With rev-vdW-DF2, we obtain for AsSBr (P6<sub>3</sub>mc) an electron effective mass m* of 0.71 m₀.

Calculations on HfZr<sub>2</sub>S<sub>6</sub> (C2/m) with HSE06+D3(BJ) yield a directionally averaged hole effective mass (harmonic mean) of 0.591 m₀, a shear modulus (VRH average) of 32.83 GPa, a polycrystalline Young's modulus (Hill) of 79.70 GPa and a ν<sub>H</sub> of 0.214.

With MACE-MPA-0 (machine-learned potential), we obtain for CdPd5As (P4/mmm) a lowest q = 0 optical phonon frequency ν<sub>opt</sub> (minus sign if imaginary) of 81.54 cm-1.

With PBEsol, we obtain for SrLaO<sub>4</sub> (Cm) (+2.25% biaxial strain in the (100) plane, other dimensions held) a total energy per atom referenced to zero strain of 7.392 meV per atom and a mean biaxial stress (tension positive) of 3.102 GPa.

Calculations on BaSrAu (P2/m) with r2SCAN+SOC yield a V/N of 46.4 Å³/atom.

Calculations on FrKCl2 (R-3m) with LDA (VWN) (remark: doubtful) yield a directionally averaged hole effective mass (harmonic mean) of 1.538 m₀.

Calculations on SrRhF<sub>6</sub> (R-3) with PBEsol yield a density of electronic states g(E) within roughly 0.2 eV on either side of the Fermi level of 0.959 states/eV per atom, a spin polarization ratio near the Fermi energy of -98.85 % and a highest spin moment of any atom of 0.592 μB.

Calculations on A15 V<sub>3</sub>Ga with PET-MAD-S 1.6 (machine-learned potential) (remark: without LO-TO splitting) yield a top zone-centre optical mode of 251 cm-1.